Simulation summary

InFe6Sb (space group P4/mmm, no. 123) | PBEsol | N(E) within ~0.2 eV of E_F: 0.914 states/eV per atom | electron spin polarization in an energy window around E_F: -42.58 % | largest atomic spin magnetic moment: 2.360 μ_B